crystal & space group & system & method & result & measured \\
\hline
tetragonal ordered Cs$_2$Sn$_{0.5}$Si$_{0.5}$P$_2$ & P$\bar{4}$2m, tetragonal & - & r2SCAN+rVV10 & ρ 3.84 g cm⁻³; formation energy ΔE$_{cp}$ relative to the most competing phases 73 meV/atom; cohesive energy E$_c$ 3.08 eV per atom & - \\
orthorhombic Ra$_2$TiO$_4$ & Pna2$_1$, orthorhombic & - & r2SCAN & ρ 7.07 g cm⁻³; formation energy ΔE$_{cp}$ relative to the most competing phases -45 meV/atom; cohesive energy E$_c$ 5.90 eV per atom & - \\
rhombohedral Ra$_2$SbI & R$\bar{3}$m, rhombohedral & - & r2SCAN+rVV10 & ρ 5.91 g cm⁻³; cohesive energy E$_c$ 3.45 eV per atom & - \\
Sc2PdAu & Fm-3m & - & r2SCAN & ρ 8.76 g cm⁻³; formation energy ΔE$_{cp}$ relative to the most competing phases 9 meV/atom; cohesive energy E$_c$ 4.77 eV per atom; density of states at the Fermi level 0.68 per eV per atom & - \\
beta-Ag$_2$CdI$_4$ & I$\bar{4}$2m, tetragonal & - & r2SCAN+rVV10 & ρ 5.41 g cm⁻³; formation energy ΔE$_{cp}$ relative to the most competing phases 21 meV/atom; cohesive energy E$_c$ 2.36 eV per atom & - \\
rhombohedral Sc$_2$NbMoC$_4$ & R$\bar{3}$m, rhombohedral & - & r2SCAN & ρ 5.94 g cm⁻³; formation energy ΔE$_{cp}$ relative to the most competing phases 12 meV/atom; cohesive energy E$_c$ 6.91 eV per atom; density of states at the Fermi level 0.31 per eV per atom & - \\
cubic ordered K$_{0.5}$Na$_{0.5}$H & Fd$\bar{3}$m, cubic & - & r2SCAN+rVV10 & ρ 1.51 g cm⁻³; cohesive energy E$_c$ 1.95 eV per atom & - \\
KNaSiF6 & F-43m & - & r2SCAN & ρ 2.73 g cm⁻³; formation energy ΔE$_{cp}$ relative to the most competing phases 15 meV/atom; cohesive energy E$_c$ 4.69 eV per atom & - \\
trigonal Hg$_4$TaCl$_6$ & P$\bar{3}$1m, trigonal & - & r2SCAN+rVV10 & ρ 7.26 g cm⁻³; formation energy ΔE$_{cp}$ relative to the most competing phases 15 meV/atom; cohesive energy E$_c$ 2.77 eV per atom; density of states at the Fermi level 0.12 per eV per atom & - \\
trigonal Er$_2$LuHg$_6$ & P$\bar{3}$m1, trigonal & - & r2SCAN & ρ 13.52 g cm⁻³; density of states at the Fermi level 0.404 per eV per atom & - \\
orthorhombic Pa$_2$CS$_3$ & Ibam, orthorhombic & - & r2SCAN+rVV10 & ρ 8.01 g cm⁻³; formation energy ΔE$_{cp}$ relative to the most competing phases 91 meV/atom; cohesive energy E$_c$ 6.62 eV per atom & - \\
cubic Zr$_3$Ni$_3$Sb$_4$ & I$\bar{4}$3d, cubic & nonmagnetic calculation & r2SCAN & ρ 8.28 g cm⁻³; cohesive energy E$_c$ 4.84 eV per atom & - \\
tetragonal CdIn$_2$Te$_4$ & I$\bar{4}$2m, tetragonal & - & r2SCAN+rVV10 & ρ 5.76 g cm⁻³; formation energy ΔE$_{cp}$ relative to the most competing phases -16 meV/atom; cohesive energy E$_c$ 2.85 eV per atom & CdIn2Te4 (defect chalcopyrite, I-4): density 5.9 g/cm³ \\
cubic Ca$_2$PtCd & Fm$\bar{3}$m, cubic & - & r2SCAN & ρ 6.84 g cm⁻³; formation energy ΔE$_{cp}$ relative to the most competing phases 107 meV/atom; cohesive energy E$_c$ 3.33 eV per atom; density of states at the Fermi level 0.67 per eV per atom & - \\
trigonal ordered Rb$_{0.5}$Na$_{0.5}$BF$_4$ & P$\bar{3}$, trigonal & - & r2SCAN & ρ 2.62 g cm⁻³; formation energy ΔE$_{cp}$ relative to the most competing phases 9 meV/atom; cohesive energy E$_c$ 4.98 eV per atom & - \\
monoclinic Cs$_2$Nb$_3$ReO$_{12}$ & Cm, monoclinic & nonmagnetic calculation & r2SCAN & ρ 5.35 g cm⁻³; cohesive energy E$_c$ 6.04 eV per atom & - \\